When the (100) surface of Cs2HgSnTe4 in I-42m (9.0 Å film) is calculated with HISS, the calculated band-gap energy is 2.29 eV.